DFT results

formula, symmetry, measured, functional, Hill shear modulus [GPa], Young's modulus (Voigt–Reuss–Hill average) [GPa], single-crystal elastic constant C11 [GPa], single-crystal elastic constant C12 [GPa], single-crystal elastic constant C44 [GPa], ν_VRH
Sn, Pm-3m, "Sn (I41/amd): shear modulus = 18.4 GPa (cast), Poisson's ratio = 0.33 (293 K, annealed); Sn (β, I41/amd): Young's modulus = 49.9 GPa (293 K)", PET-OMAD-S (machine-learned potential), 15.55, 42.24, 120.5, 14.08, 4.51, 0.358